Simulation summary

LiSnBr3 (P21/m, #11), applied [100]–[010] shear of +1.12% by HSE06 -> calculated smallest direct gap 3.524 eV